Calculated properties

## Be$_2$ZnCd$_2$SSe$_4$ (Cm)
r2SCAN results
hole mass (harmonic mean over directions): 0.737 m_e
energy of mixing from Be2Cd3SSe4 and Be2Zn3SSe4 in the Imm2 structure: 6.289 meV/atom

## Sb$_3$AsSe$_6$ (P2$_1$/m), isolated sheet, layer count 1
rVV10 results
hole mass (harmonic mean over directions): 1.374 m_e

## Ba$_3$Zn$_2$NiO$_6$ (C2)
LDA+U results
hole mass (harmonic mean over directions): 1.828 m_e
largest spin moment on one atom: 1.650 μB

## VAlO$_3$ (P2$_1$/m)
r²SCAN+D3(BJ) results
remark: not the ground state; doubtful
hole mass (harmonic mean over directions): 2.894 m_e

## MgSeO$_4$ (I-4)
LDA results
remark: doubtful
hole mass (harmonic mean over directions): 8.992 m_e

## CaMgSbI (R-3m), isolated sheet, N = 2 layers
rVV10 results
hole mass (harmonic mean over directions): 0.310 m_e

## BeCd$_4$Te$_5$ (Imm2)
r2SCAN results
hole mass (harmonic mean over directions): 0.262 m_e

## LaSeO$_3$F (P-1)
PBEsol results
hole mass (harmonic mean over directions): 1.976 m_e
shear modulus (Hill average): 14.47 GPa
Young's modulus (Hill average): 38.54 GPa
Poisson's ratio (Hill average): 0.331
longitudinal speed of sound in a polycrystal: 3.729 km/s

## NaLi$_3$Au$_4$Br$_8$ (R-3m)
r2SCAN results
remark: doubtful
hole mass (harmonic mean over directions): 1.486 m_e

## GeSiO4 (Pmmm)
PBEsol results
hole mass (harmonic mean over directions): 1.297 m_e

## ZnSiP$_2$ (C2)
PBEsol+D3(BJ) results
hole mass (harmonic mean over directions): 0.267 m_e
experiment: ZnSiP2 (I-42d): hole mass = 0.4 m_e

## SiSe$_2$ (P-4m2), isolated sheet, layer count 1
rVV10 results
hole mass (harmonic mean over directions): 0.536 m_e

## Li2TlAsSe4 (I-42m)
LDA results
hole mass (harmonic mean over directions): 0.389 m_e
shear modulus (Hill average): 9.20 GPa
Young's modulus (Hill average): 25.25 GPa
elastic constant C11: 62.72 GPa
elastic constant C12: 35.28 GPa
elastic constant C13: 20.11 GPa

## BaPbTiSnO$_6$ (Pmmm)
PBEsol results
hole mass (harmonic mean over directions): 0.612 m_e
highest zone-centre vibration of the computed cell: 749.9 cm⁻¹

## WSTe (Pm)
rVV10 results
hole mass (harmonic mean over directions): 1.350 m_e

## SrLaAgSTe2 (Cmcm)
r²SCAN+D3(BJ)-ATM results
hole mass (harmonic mean over directions): 0.570 m_e

## InScAl$_2$O$_6$ (Cm)
LDA results
hole mass (harmonic mean over directions): 2.741 m_e

## AuAsO$_4$ (C2/c)
N12 results
remark: doubtful: it relaxed to a cell whose proportions differ from the given one's by over 8%
hole mass (harmonic mean over directions): 2.261 m_e
shear modulus (Hill average): 13.78 GPa
Young's modulus (Hill average): 35.21 GPa
Poisson's ratio (Hill average): 0.278
longitudinal speed of sound in a polycrystal: 2.800 km/s
transverse speed of sound in a polycrystal: 1.553 km/s

## MgCdZn$_4$O$_6$ (C2/m)
r2SCAN results
hole mass (harmonic mean over directions): 1.007 m_e

## BaVF6 (R-3m)
r2SCAN results
remark: doubtful
hole mass (harmonic mean over directions): 8.386 m_e

## Cd$_4$SiGeSe$_8$ (Amm2)
GLLB-SC results
remark: doubtful
hole mass (harmonic mean over directions): 0.755 m_e

## Zr3S2Se4 (C2/m), sheet, 1 layer
r²SCAN+D3(BJ) results
hole mass (harmonic mean over directions): 0.212 m_e

## Zn4SSePoTe (I-4)
LDA results
hole mass (harmonic mean over directions): 0.141 m_e
energy of mixing from Zn4SSeTe2 and Zn4SSePo2 in the I-42m structure: 1.414 meV/atom

## BeIn$_2$GeN$_4$ (I-42m)
AM05 results
hole mass (harmonic mean over directions): 0.279 m_e

## Sr$_2$LaSc$_3$Sn$_2$O$_{12}$ (R3)
r2SCAN results
hole mass (harmonic mean over directions): 1.950 m_e
energy of mixing from SrLa2SnO6 and SrSc2SnO6 in the R3 structure: -28.51 meV/atom

## CsRbPdH$_2$ (Cmcm)
PBEsol results
remark: doubtful
hole mass (harmonic mean over directions): 3.199 m_e

## MgLi$_2$SiSe$_2$S$_2$ (C2)
LDA results
hole mass (harmonic mean over directions): 1.305 m_e
energy of mixing from MgLi2SiS4 and MgLi2SiSe4 in the I-42m structure: 1.555 meV/atom

## BeNa$_2$SiSe$_4$ (I-4)
HSE06 results
hole mass (harmonic mean over directions): 0.530 m_e

## Sr$_3$SiN$_3$ (R-3)
r2SCAN results
remark: doubtful: the gap is so narrow that the bands may be inverted
hole mass (harmonic mean over directions): 0.579 m_e

## Cu$_2$In$_2$SeS$_3$ (C2)
r²SCAN+D3(BJ) results
hole mass (harmonic mean over directions): 0.267 m_e
energy of mixing from CuInSe2 and CuInS2 in the I-42d structure: 2.233 meV/atom

## In$_2$Ga$_2$Te$_3$S$_3$ (Cm)
r²SCAN+D3(BJ) results
hole mass (harmonic mean over directions): 0.449 m_e
median energy of the optical transitions: 4.617 eV
energy of mixing from InGaS3 and InGaTe3 in the Cmc21 structure: 65.30 meV/atom

## Fr3KBr4 (Cmmm)
LDA results
remark: doubtful
hole mass (harmonic mean over directions): 1.364 m_e